Computed values

compound; space group; system; theory; remark; result; expt.
LiNi2Ga3; P4/mmm, #123; (111) surface, no spin; r2SCAN; -; surface formation energy 1.05 J m-2; -
La15TcO16Se4S8; Pm, #6; (001) surface; r2SCAN; -; surface formation energy 0.65 J m-2; -
ordered Mg0.25Cd0.75S; P-43m, #215; -; r²SCAN+rVV10; -; "elongation of the crystal's equilibrium form 1; degree of flatness of the equilibrium particle shape 1; area fraction of the dominant facet family in the Wulff shape 94 %; mean surface energy of the equilibrium morphology 0.65 J m-2; 5 nm particle formation energy -0.876 eV atom⁻¹; particle sphericity from the Wulff construction 0.92"; -
La3SnSb4S12; P1; -; r²SCAN+rVV10; the magnetic order is undecided; magnetization M 0.05 μB/atom; -
Ti2WO; P4/nmm, #129; (104) surface; r2SCAN; -; work function φ 4.31 eV; -
Mn2Fe3Sb4; P42/m, #84; -; r2SCAN; -; magnetization M 1.62 μB/atom; -
alpha-BeCl2; Ibam; -; HSE06+D3; -; "calculated minimum direct band gap 8.11 eV; ρ 2.04 g/cc; decomposition energy ΔE_d (compound minus competing phases) 13 meV/atom"; density 1.9 g/cm³ (orthorhombic, 298 K)
Mg26SiSe27; F-43m; -; HSEsol; -; atomic volume 26.0 Å³/atom; -
RbHoCdSe3; Cmcm, #63; -; r²SCAN+rVV10; -; "elongation of the crystal's equilibrium form 1.04; degree of flatness of the equilibrium particle shape 1.5; area fraction of the dominant facet family in the Wulff shape 29 %; mean surface energy of the equilibrium morphology 0.49 J m-2; 5 nm particle formation energy -1.460 eV atom⁻¹; particle sphericity from the Wulff construction 0.90"; -
ordered ZnSe0.25S0.75; R3m, #160; substitutional Li impurity at the Zn site; the study of a defect (r²SCAN, against HSE06's band edges); -; dopant formation energy at mid-gap -0.27 eV; -
SmTaO4; C2/c, #15; (010) surface, against: SiC; r2SCAN; 4f levels left out; "depth of the valence band maximum below the vacuum level in semilocal DFT 7.59 eV; electron affinity χ from a semilocal functional 2.99 eV"; -
Ca5Cu2Ga2As4S2; R3m; -; r²SCAN+rVV10; -; minimum swap energy ΔE_swap over pairs of unlike atoms 1.28 eV; -
Ca2Mg4AsP3; P-3m1; -; HSE06; -; calculated VBM–CBM gap 2.00 eV; -
perovskite LaVO3; Pnma, #62; -; r2SCAN; -; B_0 178 GPa; -
W5Re2O22; P-1; -; r²SCAN+U+rVV10; -; "modulus of rigidity (G) 34 GPa; Young's modulus 80 GPa"; -
PtSb2(PO4)2(P2O7)2; R-3, #148; -; r²SCAN+rVV10; -; atomic volume 12.6 Å³/atom; -
Pd5PtTe4; C2; -; PBEsol; -; E_form -0.37 eV atom⁻¹; -
Co2Ni3P3; I4/mmm, #139; (001) surface; RPBE; -; "RPBE adsorption energy of H -0.46 eV; RPBE adsorption energy of S -0.40 eV; difference in energy of adsorption (H minus S) at the GGA-RPBE level -0.06 eV"; -
Li2LaAlO4; I-42m, #121; -; HSE06; -; "calculated minimum direct band gap 6.76 eV; ρ 4.53 g/cc; decomposition energy ΔE_d (compound minus competing phases) 27 meV/atom"; -
Ca2Ge7O16; P-4b2, #117; neutral O vacancy, O-rich; r2SCAN; -; defect formation energy 3.87 eV; -
CoOs3Si4; Im-3m, #229; (211) surface; r2SCAN; -; work function φ 4.92 eV; -
La2HfO5; Pnma, #62; (210) surface; r2SCAN; -; "depth of the valence band maximum below the vacuum level in semilocal DFT 6.14 eV; electron affinity χ from a semilocal functional 1.55 eV"; -
Tl2VO4(AsO4); Amm2, #38; -; r²SCAN+rVV10; -; "ρ 6.54 g/cc; decomposition energy ΔE_d (compound minus competing phases) 16 meV/atom; E_coh 4.46 eV atom⁻¹"; -
PbMgO3; R-3, #148; -; r2SCAN; -; "modulus of rigidity (G) 66 GPa; Young's modulus 171 GPa"; -
LiBe2AlTe4; I-42m, #121; -; r2SCAN; -; B_0 45 GPa; -
Hf4Os7Ge6; Im-3m, #229; -; r2SCAN; -; magnetization M 0.00 μB/atom; -
Rh2ZnGe2; P-3m1, #164; -; r2SCAN; -; atomic volume 15.5 Å³/atom; -
Ca3La2Ni7; R3m, #160; -; r²SCAN+rVV10; -; E_form -0.16 eV atom⁻¹; -
YCuMgS3; Pnma; -; r2SCAN; -; E_form -1.57 eV atom⁻¹; -
TlAg16Al15Se24S8; P1, #1; -; r²SCANh; -; calculated VBM–CBM gap 2.14 eV; -
Pr5Pt2Bi; I4/mcm, #140; H at an interstitial site; PBEsol; 4f moments left out; "binding energy (BE) of one additional H atom 0.93 eV; lattice volume expansion due to a single hydrogen interstitial 3.9 Å^3; net cell magnetic moment change ΔM for one added H atom 0.00 μB"; -
Ni4Ga2AlSi4P; P-42m, #111; (212) surface, no spin; r2SCAN; -; surface formation energy 1.35 J m-2; -